Computed values

ωB97M-V//r2SCAN+rVV10 gives the reaction [C4H9S]* + Y(MeCp)3 → MeCp* + [C4H9S]Y(MeCp)2 (Y(MeCp)3 = tris(methylcyclopentadienyl)yttrium) at a full inhibitor layer of butanethiol (bound by BuSH + OH* → C4H9S* + H2O; 3.3 per nm²) on a-HfO2 with an OH site density of 6.7 sites/nm² (1.19 nm² supercell) (remark: not checked against measurements; from a constrained structure, not a true saddle; one patch of a glass that a learned potential made) a transition-state energy (relative to the separated reactants) of 0.10 eV.
transition-state theory on optB88-vdW//r2SCAN+rVV10 predicts that bis(cyclopentadienyl)dihydridomolybdenum adsorbed on a full inhibitor layer of acetic acid (bound by AcOH + NH2* → C2H3O2* + NH3; 4.3 per nm²) on amorphous Si3N4 with 4.3 NH2 and 4.3 NH per nm² (1.16 nm² cell) (remark: not checked against measurements; one patch of a glass that a learned potential made; the slab has a lower form; with estimated vibrations) has a Arrhenius activation energy of molecular desorption (250 °C) of 0.92 eV, a log10 of the rate constant of molecular desorption in s⁻¹ (150 °C) of 6.0, a log10 of the rate constant of molecular desorption in s⁻¹ (250 °C) of 8.2 and a log10 of the rate constant of molecular desorption in s⁻¹ (350 °C) of 9.6.
transition-state theory on HSE06-D3(BJ)//r2SCAN+rVV10 predicts that the reaction O-H* + Hf(NMe2)4 → O-Hf(NMe2)3* + HNMe2 (Hf(NMe2)4 = tetrakis(dimethylamido)hafnium) on Si0.5Ge0.5(100) with Si-OH and Ge-H on every dimer, zigzagging between the two sides of the row (in-plane cell area 1.22 nm², pressure of the gas 10 Pa) (remark: not checked against measurements; an upper limit; one random arrangement of the alloy) has a Arrhenius activation energy of desorption of the gaseous product (250 °C) of 0.59 eV and a log10 of the rate constant of desorption of the gaseous product in s⁻¹ (250 °C) of 13.0.
transition-state theory on r2SCAN+rVV10 gives Hf(NO3)4 adsorbed on wurtzite CoO(0001) with 5.7 bridging OH per nm² (a model of cobalt's native oxide) (1.40 nm² cell, gas at 10 Pa) (remark: not checked against measurements; includes a rearrangement of the surface; the adsorbed molecule has a nearly broken bond) a log10 of the equilibrium fractional coverage by the intact molecule, ignoring reactions (250 °C) of 0.0.
rev-vdW-DF2//r2SCAN+rVV10 predicts that the reaction O-[C3H9Si]* + InCp → O-In* + [C3H9Si]C5H5 (InCp = (cyclopentadienyl)indium) at a full inhibitor layer of (dimethylamino)trimethylsilane (bound by SiMe3(NMe2) + H* → SiC3H9* + C2H7N; 2.7 per nm²), less one molecule per cell, on a-Al2O3 with an OH site density of 7.2 sites/nm² (1.11 nm² supercell) (remark: not checked against measurements; one patch of a glass that a learned potential made; the slab has a lower form) has a transition-state energy (relative to the separated reactants) of 1.60 eV, an activation barrier (from the adsorbed state) of 2.36 eV, a reaction energy (from the separated reactants to the adsorbed products) of 1.00 eV and a reaction energy (from the separated reactants to the separated products) of 1.67 eV.
transition-state theory on r2SCAN+rVV10 gives H2 adsorbed on a full inhibitor layer of iodoethane (bound by EtI → C2H5* + I*; 1.7 per nm²) on pristine (100) surface of TiN (in-plane cell area 1.78 nm², pressure of the gas 10 Pa) (remark: this method missed its lab check on layers' densities and losses) a log10 of the equilibrium fractional coverage by the intact molecule, ignoring reactions (250 °C) of -7.8.
transition-state theory on r2SCAN+rVV10 gives the reaction Ru(CO)3(tmm·H)* + H2 → Ru(CO)2(tmm·H)(H2)* + CO on amorphous MoO3 with 4.1 OH per nm² (a model of molybdenum's native oxide), carrying the product of O-H* + Ru(tmm)(CO)3 → O-Ru(CO)3(tmm·H)* (in-plane cell area 1.46 nm², pressure of the gas 10 Pa) (remark: not checked against measurements; one patch of a glass that a learned potential made; with estimated vibrations) a Arrhenius activation energy of desorption of the gaseous product (250 °C) of 0.21 eV, a log10 of the prefactor of desorption of the gaseous product in s⁻¹ (250 °C) of 13.7 and a log10 of the rate constant of desorption of the gaseous product in s⁻¹ (250 °C) of 11.7.
transition-state theory on r2SCAN+rVV10 predicts that the reaction [C4H9S]* + Ta(NtBu)(NMe2)3 → NMe2* + [C4H9S]Ta(NtBu)(NMe2)2 (Ta(NtBu)(NMe2)3 = (tert-butylimido)tris(dimethylamido)tantalum) at a full inhibitor layer of butanethiol (bound by BuSH → C4H9S* + ½ H2; 6.1 per nm²) on W(110) (clean surface) (in-plane cell area 1.48 nm², pressure of the gas 10 Pa) (remark: not checked against measurements; an inhibitor lifts off the surface, over an unknown barrier; from a constrained structure, not a true saddle; the final products' energy is unknown; with estimated vibrations) has a log10 of the net rate per site in s⁻¹, ignoring competing reactions (150 °C) of -112.9, a log10 of the net rate per site in s⁻¹, ignoring competing reactions (250 °C) of -92.7 and a log10 of the net rate per site in s⁻¹, ignoring competing reactions (350 °C) of -78.9.
transition-state theory on rev-vdW-DF2//r2SCAN+rVV10 gives MoO2Cl2 adsorbed on a full inhibitor layer of phenol (bound by phenol + OH* → C6H5O* + H2O; 4.1 per nm²), less one molecule per cell, on a-SiO2 with an OH site density of 4.1 sites/nm² (in-plane cell area 1.45 nm², pressure of the gas 10 Pa) (remark: not checked against measurements; one patch of a glass that a learned potential made; the slab has a lower form; with estimated vibrations) a log10 of the equilibrium fractional coverage by the intact molecule, ignoring reactions (400 °C) of -10.2.
rev-vdW-DF2//r2SCAN+rVV10 predicts that the reaction C8H10N* + H2O → PhNMe2 + OH* at a full inhibitor layer of N,N-dimethylaniline (bound by PhNMe2 → C8H10N* + ½ H2; 1.9 per nm²) on Ru(0001) (clean surface) (1.57 nm² supercell) (remark: r2SCAN+rVV10 missed its lab check on layers' densities and losses; a higher saddle may lie on the way) has an activation barrier (from the adsorbed state) of 1.04 eV and a transition-state energy (relative to the separated reactants) of 0.66 eV.
transition-state theory on rev-vdW-DF2//r2SCAN+rVV10 gives the reaction Si-H* + Ru(dmbd)(CO)3 → Si-Ru(CO)3(dmbd·H)* (Ru(dmbd)(CO)3 = tricarbonyl(2,3-dimethylbutadiene)ruthenium) on 4H-SiC(0001), with one H on each top Si atom (0.98 nm² cell, gas at 10 Pa) (remark: this method missed its lab check on sticking probabilities; on the hexagonally stacked one of this polytype's two terraces; the product can fall back, so it assumes a further step that takes 1 s; with estimated vibrations) a log10 of the net rate per site in s⁻¹, ignoring competing reactions (150 °C) of -28.9, a log10 of the net rate per site in s⁻¹, ignoring competing reactions (250 °C) of -25.9, a log10 of the net rate per site in s⁻¹, ignoring competing reactions (350 °C) of -23.8 and a log10 of the net rate per site in s⁻¹, ignoring competing reactions (450 °C) of -22.3.
r2SCAN+rVV10 predicts that H2 adsorbed on AlN(0001), with NH2 on three in four of the top Al atoms and NH3 on the rest, carrying the product of N-H* + Ru(acac)2(CO)2 → N-Ru(acac)(CO)2* + Hacac (1.00 nm² supercell) (remark: the polar slab has an unscreened field; the precursor's own reaction is doubtful) has a change in the cell's dipole moment on adsorption (positive if its positive end points outward) of 0.00 e Å, a zero-point correction to the adsorption energy of 0.06 eV and a harmonic entropy of adsorption (250 °C, 1 bar) of -78 J/(mol K).
transition-state theory on r2SCAN+rVV10 gives (1-ethyl-1,4-cyclohexadiene)(ethylbenzene)ruthenium adsorbed on Si(100)-(2×1), with one Cl on each dimer atom (1.18 nm² cell, gas at 10 Pa) (remark: not checked against measurements; an electron probably moves on adsorption; crowded by its periodic images) a log10 of the equilibrium fractional coverage by the intact molecule, ignoring reactions (250 °C) of -7.9.
transition-state theory on rev-vdW-DF2//r2SCAN+rVV10 predicts that the reaction Ru(EtCp)(dmpd) → C14H19Ru* + H* (by C-H scission; Ru(EtCp)(dmpd) = (2,4-dimethylpentadienyl)(ethylcyclopentadienyl)ruthenium) at a full inhibitor layer of butanethiol (bound by BuSH → C4H9S* + ½ H2; 6.1 per nm²), less one molecule per cell, on bare Cu(111) (1.48 nm² cell, gas at 10 Pa) (remark: not checked against measurements; an unconfirmed saddle; with estimated vibrations) has a Arrhenius activation energy of the reaction from the adsorbed state (250 °C) of 3.18 eV, a log10 of the rate constant of the reaction from the adsorbed state in s⁻¹ (250 °C) of -16.5 and a log10 of the reaction probability per collision (250 °C) of -31.3.
transition-state theory on optB88-vdW//r2SCAN+rVV10 gives the reaction O-H* + SiMe3(NMe2) → O-SiMe3* + HNMe2 (SiMe3(NMe2) = (dimethylamino)trimethylsilane) on a-Ta2O5 with an OH site density of 4.7 sites/nm² (in-plane cell area 1.27 nm², pressure of the gas 10 Pa) (remark: r2SCAN+rVV10 missed its lab check on sticking probabilities; a lower path may exist; one patch of a glass that a learned potential made; the slab has a lower form) a log10 of the rate constant of the reaction from the adsorbed state in s⁻¹ (250 °C) of 7.3, a log10 of the reverse rate constant in s⁻¹ (250 °C) of 1.8 and a log10 of the reaction probability per collision (250 °C) of -0.7.
transition-state theory on optB88-vdW//r2SCAN+rVV10 gives the reaction butanal → butanal* (bound by its C and its O, with one of the surface's OH pulled off it and onto the C) on model native oxide of Cu: Cu2O(100), bridging OH coverage 5.6 per nm² (in-plane cell area 1.43 nm², pressure of the gas 10 Pa) (remark: r2SCAN+rVV10 missed its lab check on sticking probabilities; the product can fall back, so it assumes a further step that takes 1 s) a log10 of the net rate per site in s⁻¹, ignoring competing reactions (150 °C) of -6.2, a log10 of the net rate per site in s⁻¹, ignoring competing reactions (250 °C) of -7.8, a log10 of the net rate per site in s⁻¹, ignoring competing reactions (350 °C) of -8.9 and a log10 of the net rate per site in s⁻¹, ignoring competing reactions (450 °C) of -9.7.
r2SCAN+rVV10 predicts that the reaction MoCl5 → MoCl4* + Cl* at a full inhibitor layer of 3-hexyne (bound by hexyne → C6H9* + ½ H2; 3.2 per nm²) on distorted bare cubic TaN(100) surface (1.54 nm² supercell) (remark: not checked against measurements; from a constrained structure, not a true saddle; the ideal slab's distortion is peculiar to this cell; the inhibitors move aside, over an unknown barrier; the top may be a constrained point on the way into the layer) has a transition-state energy (relative to the separated reactants) of -0.36 eV and a shift of the transition-state energy by the inhibitor (inhibited less uninhibited surface, each at its best site) of 7.03 eV.
transition-state theory on r2SCAN+rVV10 gives dicarbonyl(cyclopentadienyl)cobalt adsorbed on Mo(110) (clean surface) (in-plane cell area 1.12 nm², pressure of the gas 10 Pa) (remark: a structure isn't fully relaxed; the adsorbed molecule has a nearly broken bond) a log10 of the equilibrium fractional coverage by the intact molecule, ignoring reactions (250 °C) of 0.0.
transition-state theory on HSE06-D3(BJ)//r2SCAN+rVV10 gives the reaction Ru(tmm)(CO)3 → Ru(tmm)(CO)2* + CO (Ru(tmm)(CO)3 = tricarbonyl(trimethylenemethane)ruthenium) at a full inhibitor layer of ethanol (bound by EtOH + OH* → C2H5O* + H2O; 4.5 per nm²) on hydroxylated monoclinic ZrO2 (-111) surface with a bridging OH density of 4.5 nm⁻² (in-plane cell area 1.33 nm², pressure of the gas 10 Pa) (remark: not checked against measurements; a higher saddle may lie on the way; from a constrained structure, not a true saddle; other bonds change too; the constraint may raise the top; with estimated vibrations) a log10 of the net rate per site in s⁻¹, ignoring competing reactions (150 °C) of -34.7, a log10 of the net rate per site in s⁻¹, ignoring competing reactions (250 °C) of -28.2 and a log10 of the net rate per site in s⁻¹, ignoring competing reactions (350 °C) of -23.8.
HSE06-D3(BJ)//r2SCAN+rVV10 gives the reaction MoO2Br* + H2 → MoHOBr(OH)* on amorphous TiO2 with 4.1 OH per nm², carrying the product of O-H* + MoO2Br2 → O-MoO2Br* + HBr (1.46 nm² cell) (remark: not checked against measurements; one patch of a glass that a learned potential made; the precursor's own reaction is doubtful) an activation barrier (from the adsorbed state) of 1.65 eV, a transition-state energy (relative to the separated reactants) of 1.53 eV and a reaction energy (from the separated reactants to the adsorbed products) of -0.16 eV.
transition-state theory on optB88-vdW//r2SCAN+rVV10 gives the reaction Hf(NEtMe)4 → Hf(NEtMe)3* + NEtMe* (with further changes of bonds; Hf(NEtMe)4 = tetrakis(ethylmethylamido)hafnium) on (0001) facet of wurtzite-type ZnO bearing 5.6 bridging hydroxyl (OH) groups per square nanometer (in-plane cell area 1.08 nm², pressure of the gas 10 Pa) (remark: r2SCAN+rVV10 missed its lab check on sticking probabilities; crowded by its periodic images; includes a rearrangement of the surface; the polar slab has an unscreened field) a log10 of the rate constant of the reaction from the adsorbed state in s⁻¹ (250 °C) of 6.9.
transition-state theory on rev-vdW-DF2//r2SCAN+rVV10 gives H2 adsorbed on amorphous WO3 with 4.1 OH per nm² (a model of tungsten's native oxide), carrying the product of O-H* + Mo(MeCp)(CO)2(NO) → O-Mo(CO)2(NO)* + MeCpH (1.46 nm² cell, gas at 10 Pa) (remark: not checked against measurements; includes a rearrangement of the surface; one patch of a glass that a learned potential made; the precursor's own reaction is doubtful) a log10 of the equilibrium fractional coverage by the intact molecule, ignoring reactions (250 °C) of -7.1.
transition-state theory on optB88-vdW//r2SCAN+rVV10 (no better than guessing on published processes) predicts that the initial uptake of Si(NCO)4 with no inhibitor on bare Ru(0001) versus amorphous SiO2 with 4.1 OH per nm² (precursor at 10 Pa) (remark: r2SCAN+rVV10 missed its lab check on sticking probabilities; first steps on ideal surfaces, not a film's selectivity; one patch of a glass that a learned potential made; the reference surface relaxed to a lower form; the slab has a lower form; this approach missed its lab check on selectivity; uptake on Ru(0001) may be too high) has a log10 of the uptake rate on Ru(0001) over that on SiO2 (150 °C) of 9.3.
rev-vdW-DF2//r2SCAN+rVV10 gives the reaction MoO2Cl2 → MoOCl2* + O* at a full inhibitor layer of butylphosphonic acid (bound by BuPO3H2 → PC4H10O3* + ½ H2; 5.4 per nm²), less one molecule per cell, on Co(0001) (clean surface) (1.47 nm² supercell) (remark: not checked against measurements; from a constrained structure, not a true saddle; the inhibitors move aside, over an unknown barrier; the top may be a constrained point on the way into the layer) a transition-state energy (relative to the separated reactants) of 0.38 eV and a shift of the transition-state energy by the inhibitor (inhibited less uninhibited surface, each at its best site) of 1.85 eV.